DFT results

When Li4S3O (P3m1) is calculated with MACE-MPA-0 (machine-learned potential), the formation enthalpy is -1.06 eV atom⁻¹.
When tetragonal gallium antimonide (GaSb) (P4/mmm, no. 123) is calculated with PBE, the formation enthalpy is 0.03 eV atom⁻¹. Experiment gives GaSb (F-43m) a formation enthalpy of -41.8 kJ/mol (298 K).
When Ta2PdSe6 (C2/m) is calculated with LDA (remark: doubtful: it includes the strain energy of another functional's geometry), the formation enthalpy is -0.66 eV atom⁻¹.
We ran LDA on orthorhombic Ba$_2$SnAs$_2$ (Cmc2$_1$, no. 36) (remark: doubtful: it includes the strain energy of another functional's geometry) and found that its formation enthalpy is -0.91 eV atom⁻¹.